Within ωB97M-V//r²SCAN+rVV10 with a CCSD(T) cluster correction, the reaction O-H* + AlCl3 → O-AlCl2* + HCl (first ligand exchange) on amorphous SiO2 with 4.1 OH per nm² (1.45 nm² cell) (remark: not checked against measurements; one patch of a glass that a learned potential made) is found to have an E_ads before reaction (negative = bound) of -1.82 eV, a ΔE_rxn from the separated reactants to the separated products of -0.96 eV, an E(adsorbed products) − E(separated reactants), before desorption of -1.18 eV and an E_des of the gaseous product of 0.21 eV.

The reaction N-Zr(NMe2)3* + NH3 → N-Zr(NH2)(NMe2)2* + HNMe2 (co-reactant's ligand exchange; following N-H* + Zr(NMe2)4 → N-Zr(NMe2)3* + HNMe2; the grafted Zr is bonded to one NH and one NH2 of the surface) on β-Si3N4(0001) surface with 6.0 NH2/nm² and 6.0 NH/nm² (in-plane supercell area 1.50 nm²) was studied in RPBE//r²SCAN+rVV10 (remark: not checked against measurements), where its E_ads before reaction (negative = bound) equals -0.32 eV, its ΔE_rxn from the separated reactants to the separated products equals -0.54 eV, its energy of reaction from isolated reactants to isolated products, at the best site identified equals -0.38 eV, its E(adsorbed products) − E(separated reactants), before desorption equals -0.02 eV and its E_des of the gaseous product equals -0.52 eV.

The etch step CH2F2(g) → CH2F (on 1 N) + F (on 1 Ga) (CH2F2 breaking its C-F bond) on pristine GaN(10-10) (A_cell = 0.99 nm²) was studied in rev-vdW-DF2//r²SCAN+rVV10 (remark: not checked against measurements), where its adsorption energy E_ads before reaction (negative = exothermic) equals -0.53 eV and its ΔE (separated reactants → product) equals -2.46 eV.

Within HSE06-D3(BJ)//r²SCAN+rVV10 with a ωB97M-V cluster correction, the etch step (*Ge)2Si(OH)2 + H2O(g) → (*Ge)Si(OH)3 + *GeH (H2O breaking the Si-Ge back bond; once the site has reacted with 1 H2O) on Si0.5Ge0.5(100)-(2×1), with one H on each dimer atom (at the Si that starts bonded to O at 1.64, O at 1.65, Ge at 2.38 and Ge at 2.39 Å, whose 2.38 Å bond breaks, 1.22 nm² cell) (remark: not checked against measurements; one random arrangement of the alloy) is found to have an adsorption energy E_ads before reaction (negative = exothermic) of -0.45 eV and a ΔE (separated reactants → product) of -0.79 eV.